Computed values

- low-density a-InGaZnO4 (ρ = 5.53 g/cm³), In atom (neighbours O at 2.13, 2.14, 2.18, 2.23, 2.24 and 2.26 Å; nearest metal Ga at 3.04 Å; 4.94 Å from the defect) at an O vacancy (charge +1; the missing O was bonded to 2 In and 1 Ga; nearest metals Ga at 1.8 Å, In at 2.4 Å, In at 3.0 Å, Zn at 3.1 Å and In at 3.4 Å): LAK on r²SCAN geometries (remark: a learned potential made the glass; it may ionize in a larger cell; this form is never the stable one in HSE06) spin-up minus spin-down s-electron count in the atomic PAW sphere 0.004 electrons, atomic p spin population (PAW sphere) 0.002 electrons, on-site d spin population (PAW sphere) 0.001 electrons